Simulation summary

| Crystal | Symmetry | Case | Method | Result |
|---|---|---|---|---|
| In2Al4N5P | P3m1 | - | rev-vdW-DF2 | mean atomic volume 14 Å³ per atom |
| cubic SrNbO$_3$ | - | -1.5% biaxial strain parallel to (001) | DFT (PBE) | calculated band-gap energy 0.0 eV |